Calculated properties

A Si dangling bond (backed by three Si, a centre of the Pb family) with added H near the interface of (110)-oriented Si with a HfO2/SiO2 stack on top (0.9 Å into the Si from interface 1, the upper (110) face of Si against SiO2) was studied in HISS (remark: one site in one model; a lower structure may be missing; the same calculation in HSE06 missed its lab check), where its passivation reaction energy (negative if exothermic) exchanging atoms with H2 molecules (Fermi level at mid-gap of Si) equals -0.81 eV.